First-principles data

| compound | system | theory | shortest Zn-Ru distance (adsorbate Zn, surface Ru) [Å] |
|---|---|---|---|
| Zn* on Ru(0001) with 11.8 pre-adsorbed O* per nm² | slab area 1.02 × 10⁻¹⁴ cm² per cell | rev-vdW-DF2 | 2.65 |